Calculated properties

KAg2PCl6 (R3) by PET-MAD-S 1.6 (machine-learned potential) => shear modulus (Hill average) 1.75 GPa, Young's modulus (Hill average) 4.92 GPa, elastic constant C11 13.00 GPa, elastic constant C12 7.98 GPa, elastic constant C13 7.02 GPa, elastic constant C33 9.07 GPa
Nb8Si (I4/mmm) by MACE-MPA-0 (machine-learned potential) (remark: doubtful: the cell is unstable against strain in DFT) => shear modulus (Hill average) 31.74 GPa, Young's modulus (Hill average) 89.90 GPa, elastic constant C11 217.6 GPa, elastic constant C12 181.7 GPa, elastic constant C13 137.1 GPa, elastic constant C33 262.1 GPa
Pt3Co3Al2 (Pmmm) by EAM (force field) (remark: doubtful: it relaxed to a cell whose proportions differ from the given one's by over 8%) => shear modulus (Hill average) 61.30 GPa, Young's modulus (Hill average) 166.7 GPa, Poisson's ratio (Hill average) 0.359, longitudinal speed of sound in a polycrystal 4.726 km/s, transverse speed of sound in a polycrystal 2.214 km/s, elastic Debye temperature 311.3 K
MoRhNiAg (P4mm) by PET-OMat-S (machine-learned potential) => shear modulus (Hill average) 63.55 GPa, Young's modulus (Hill average) 170.7 GPa, Poisson's ratio (Hill average) 0.343, longitudinal speed of sound in a polycrystal 5.037 km/s, transverse speed of sound in a polycrystal 2.460 km/s, elastic Debye temperature 337.8 K
RuFe3Ga4 (P4/mmm) by PET-OMat-S (machine-learned potential) => shear modulus (Hill average) 45.50 GPa, Young's modulus (Hill average) 121.5 GPa, elastic constant C11 130.0 GPa, elastic constant C12 94.51 GPa, elastic constant C13 126.8 GPa, elastic constant C33 254.7 GPa
In3Al4As4Sb3 (R3m) by SevenNet-0 (machine-learned potential) => shear modulus (Hill average) 18.03 GPa, Young's modulus (Hill average) 48.09 GPa, elastic constant C11 74.83 GPa, elastic constant C12 35.48 GPa, elastic constant C13 33.45 GPa, elastic constant C33 79.38 GPa
C6H11NO5 (P1) by rVV10 => shear modulus (Hill average) 10.87 GPa, Young's modulus (Hill average) 28.49 GPa, Poisson's ratio (Hill average) 0.311
Pr2Zr2O5S2 (I4/mmm) by MACE-MPA-0 (machine-learned potential) => shear modulus (Hill average) 41.29 GPa, Young's modulus (Hill average) 111.2 GPa, elastic constant C11 203.8 GPa, elastic constant C12 82.07 GPa, elastic constant C13 92.87 GPa, elastic constant C33 150.8 GPa
ZnAu5P (P4/mmm) by PET-OMat-S (machine-learned potential) => shear modulus (Hill average) 15.32 GPa, Young's modulus (Hill average) 43.92 GPa, elastic constant C11 137.8 GPa, elastic constant C12 90.76 GPa, elastic constant C13 102.7 GPa, elastic constant C33 124.1 GPa
FeCoAl4O8 (F-43m) by MACE-MPA-0 (machine-learned potential) (remark: not the ground state) => shear modulus (Hill average) 78.57 GPa, Young's modulus (Hill average) 206.9 GPa, elastic constant C11 251.2 GPa, elastic constant C12 156.3 GPa, elastic constant C44 110.2 GPa, Poisson's ratio (Hill average) 0.317
V3In (P4/mmm) by MACE-MPA-0 (machine-learned potential) => shear modulus (Hill average) 51.38 GPa, Young's modulus (Hill average) 137.1 GPa, elastic constant C11 194.0 GPa, elastic constant C12 105.6 GPa, elastic constant C13 111.0 GPa, elastic constant C33 197.2 GPa
Mg3Zn3Se4Te2 (P3m1), using the Mg3Cd3Se4Te2 cell parameters by PET-OMAD-S+D3(BJ) (machine-learned potential) => shear modulus (Hill average) 15.46 GPa, Young's modulus (Hill average) 40.01 GPa, elastic constant C11 58.05 GPa, elastic constant C12 20.98 GPa, elastic constant C13 16.32 GPa, elastic constant C33 67.67 GPa
CsRbNiH4 (I-4m2) by PBEsol => shear modulus (Hill average) 5.81 GPa, Young's modulus (Hill average) 15.30 GPa, elastic constant C11 18.11 GPa, elastic constant C12 10.80 GPa, elastic constant C13 10.13 GPa
Pt2NiCuAl6 (P3m1) by MACE-MPA-0 (machine-learned potential) => shear modulus (Hill average) 71.49 GPa, Young's modulus (Hill average) 184.0 GPa, elastic constant C11 223.3 GPa, elastic constant C12 90.80 GPa, elastic constant C13 98.89 GPa, elastic constant C33 281.3 GPa
CuInSnTe4 (I-4) by MACE-MPA-0 (machine-learned potential) => shear modulus (Hill average) 13.22 GPa, Young's modulus (Hill average) 33.81 GPa, elastic constant C11 34.70 GPa, elastic constant C12 21.04 GPa, elastic constant C13 20.16 GPa, elastic constant C33 37.49 GPa
Cu2ZnZrSe4 (I-42m) by SevenNet-0 (machine-learned potential) => shear modulus (Hill average) 7.44 GPa, Young's modulus (Hill average) 21.37 GPa, elastic constant C11 59.43 GPa, elastic constant C12 58.79 GPa, elastic constant C13 48.42 GPa, elastic constant C33 63.31 GPa
CrTi2NbN4 (C2/m) by MACE-MPA-0 (machine-learned potential) => shear modulus (Hill average) 112.7 GPa, Young's modulus (Hill average) 290.8 GPa, Poisson's ratio (Hill average) 0.290, longitudinal speed of sound in a polycrystal 7.719 km/s, transverse speed of sound in a polycrystal 4.197 km/s, elastic Debye temperature 655.3 K
InAu3O6 (P-1) by MACE-MPA-0+D3(BJ) (machine-learned potential) => shear modulus (Hill average) 27.70 GPa, Young's modulus (Hill average) 75.07 GPa, Poisson's ratio (Hill average) 0.355, longitudinal speed of sound in a polycrystal 3.596 km/s, transverse speed of sound in a polycrystal 1.704 km/s, elastic Debye temperature 237.1 K
HfSn2S6 (C2/m) by MACE-MPA-0+D3(BJ) (machine-learned potential) => shear modulus (Hill average) 25.33 GPa, Young's modulus (Hill average) 64.17 GPa, Poisson's ratio (Hill average) 0.267
CoF3 (Pm-3m) by MACE-MPA-0 (machine-learned potential) => shear modulus (Hill average) 28.52 GPa, Young's modulus (Hill average) 75.09 GPa, elastic constant C11 147.0 GPa, elastic constant C12 28.72 GPa, elastic constant C44 16.66 GPa, Poisson's ratio (Hill average) 0.316
ordered Si0.5Sn0.5 (Pnnm) by SevenNet-0 (machine-learned potential) => shear modulus (Hill average) 16.72 GPa, Young's modulus (Hill average) 45.29 GPa, Poisson's ratio (Hill average) 0.354, Vickers hardness (empirical estimate) 2.525 GPa, longitudinal speed of sound in a polycrystal 4.106 km/s, transverse speed of sound in a polycrystal 1.950 km/s
GeSb4S7 (P-3m1) by rev-vdW-DF2 => shear modulus (Hill average) 26.05 GPa, Young's modulus (Hill average) 64.01 GPa, elastic constant C11 101.2 GPa, elastic constant C12 27.69 GPa, elastic constant C13 21.20 GPa
LiAgAl2Se4 (I-42m) by r2SCAN => shear modulus (Hill average) 18.20 GPa, Young's modulus (Hill average) 48.73 GPa, elastic constant C11 68.05 GPa, elastic constant C12 49.88 GPa, elastic constant C13 37.69 GPa
IrCo2PdGa4 (R-3m) by MACE-MPA-0 (machine-learned potential) => shear modulus (Hill average) 34.34 GPa, Young's modulus (Hill average) 96.65 GPa, elastic constant C11 234.5 GPa, elastic constant C12 149.5 GPa, elastic constant C13 133.7 GPa, elastic constant C33 260.8 GPa